First-principles data

We ran HSE06 on r2SCAN geometries on an O atom (neighbours Zn at 1.90 Å (which has 4 O), Zn at 1.95 Å (4 O), In at 2.09 Å (5 O), Zn at 2.09 Å (5 O); 3.29 Å from the defect) at an O vacancy (charge 0; the missing O was bonded to 1 In, 1 Ga and 1 Zn; nearest metals Ga at 1.6 Å, In at 2.4 Å, Zn at 2.5 Å, Zn at 2.8 Å and In at 3.0 Å) in amorphous InGaZnO4 (cooled at 270 K/ps) (remark: such values missed their lab check; a learned potential made the glass; it may ionize in a larger cell) and found that its ¹⁷O quadrupole coupling constant (C_Q) is -2.65 MHz and its asymmetry parameter η of the electric field gradient tensor is 0.48.